At the HSE06 level, RhAlCu2 (Pmm2) (-2% biaxial strain in the (001) plane) shows a volume of 12.7 Å³/atom. At the PBEsol level, Sc3CoAl (P63/mmc) shows a volume of 19.5 Å³/atom.